Calculated properties

With r2SCAN, we obtain for Ba2ZnIn3Sn4 (P-4m2) an imaginary part of the interband dielectric function at 0.5 eV of 53, an imaginary part of the interband dielectric function at 0.75 eV of 29, an imaginary part of the interband dielectric function at 1 eV of 20, an imaginary part of the interband dielectric function at 1.25 eV of 22, an imaginary part of the interband dielectric function at 1.5 eV of 20 and an imaginary part of the interband dielectric function at 2 eV of 28.
With r2SCAN, we obtain for Y3IrO (Cmcm) an imaginary part of the interband dielectric function at 0.5 eV of 64, an imaginary part of the interband dielectric function at 0.75 eV of 26, an imaginary part of the interband dielectric function at 1 eV of 22, an imaginary part of the interband dielectric function at 1.25 eV of 20, an imaginary part of the interband dielectric function at 1.5 eV of 18 and an imaginary part of the interband dielectric function at 2 eV of 11.